First-principles data

crystal  system  theory  r(Ta-Cl) at the TS, bond formed [angstrom]  Ta-Cl interatomic distance at the saddle point, shorter of two bonds the reaction breaks [angstrom]  Ta-Cl distance at the transition state, a bond that the reaction breaks, longer of two [angstrom]  lower limit of the imaginary vibrational frequency at the transition state [cm⁻¹]
Ta(110) with a terrace Cl coverage of 0.8 nm⁻²  etch step *Ta + *Cl → TaCl(g) (the Ta is an adatom, and takes Cl from the terrace), simulation cell with a 1.23 nm² cross-section parallel to the surface  r2SCAN+rVV10  2.55  3.26  4.16  82